r2SCAN meta-GGA predicts that SrRhCuSb2 (P4/nmm) has a reflectance dip wavelength of 520 nm and a reflectance at the dip of 39 %.
r2SCAN meta-GGA predicts that Mg4AgAu2 (R-3m) has an atomic volume of 19 Å³/atom.
r2SCAN meta-GGA gives Hf2Au (I4/mmm) an unscreened Drude plasma energy of 3.80 eV, a lowest bare plasma energy over all polarisations of 3.21 eV, a lowest plasmon energy of 13.66 eV, an αs (opaque sample) of 45 %, a daylight transmission at 10 nm thickness of 23 % and a bandwidth of hyperbolic dispersion of 0.00 eV.
r2SCAN shifted to the HSE06 gap+SOC gives BiIn2Se4 (P4/nnc) a n⊥c (λ = 589 nm) of 3.91 and a refractive index n in the crystallographic c direction at λ = 589 nm of 3.70.
r2SCAN meta-GGA predicts that Ti2CrCo (P4/mmm) has an electronic density of states at the Fermi level N(EF) of 0.86 per eV per atom.
r2SCAN meta-GGA gives LaScSn6 (P4/mmm) a bandwidth of hyperbolic dispersion of 0.00 eV and a mean imaginary part of the interband dielectric function from 800 to 2500 nm of 51.
r2SCAN meta-GGA gives TaNb5Rh2 (P-4m2) a compression modulus of 218 GPa.
r2SCAN meta-GGA predicts that Sc5Zr4N10 (C2/m) has a 450 nm reflectance of 33 %, a 550 nm reflectance of 30 %, a 633 nm reflectance of 25 % and a 650 nm reflectance of 24 %.
HSE06 hybrid DFT predicts that Ca3AuIn3Si2 (P-62m) has a calculated SOC-corrected band gap of 0.00 eV.
r2SCAN meta-GGA predicts that SrRh2Al10 (Cmcm) (remark: metallic, and in good metals electrons carry most of the heat) has a ratio of bulk modulus to shear modulus of 1.42, a longitudinal sound velocity of 7.00 km/s, a sound velocity vT (shear mode) of 4.22 km/s, a Debye-averaged speed of sound of 4.66 km/s, a Debye temperature TD of 545 K and a minimum lattice thermal conductivity of 1.3 W/(m·K).
r2SCAN meta-GGA predicts that BaMgPd (P4/nmm) has a (ρλ)_max (worst transport axis) of 50.6 ×10⁻¹⁶ Ω m².
r2SCAN+rVV10 predicts that C5H14Cl4N3Sb (P-1) has a nearest-neighbour N–H distance of 1.01 Å, a nearest-neighbour H–C distance of 1.09 Å, a nearest-neighbour N–C distance of 1.33 Å, a nearest-neighbour Sb–Cl distance of 2.40 Å and a nearest-neighbour H–Cl distance of 2.53 Å.